crystal & space group & case & method & result \\
\hline
potassium platinum sulfide (KPt$_{2}$S$_{3}$) & No. 166 & $\mathrm{F_{S}}$ & r2SCAN with HSE06 band edges & transition level above valence band (+1/0) 1.01 eV; transition level below conduction band (+1/0) 1.10 eV; transition level above valence band (0/-1) 1.64 eV; transition level below conduction band (0/-1) 0.48 eV \\
RbYS2 & R-3m & Mg on Y's site & r2SCAN+rVV10 with HSE06 band edges & transition level above valence band (0/-1) 0.68 eV; transition level below conduction band (0/-1) 2.59 eV \\